[LDA+U] BaSr2NiO4 (C2/c, #15): largest atomic spin magnetic moment = 1.435 μB
[DFT-HSE06] CdRhF6 (R-3): largest atomic spin magnetic moment = 0.688 μB
[HLE16] Cs2VMnF6 (Fm-3m), on the lattice of Rb2VMnF6: largest atomic spin magnetic moment = 4.733 μB
[AM05+U] CrSbF6 (R-3, #148), shear strain of +4.5% between the [1-100] and [0001] directions: largest atomic spin magnetic moment = 2.909 μB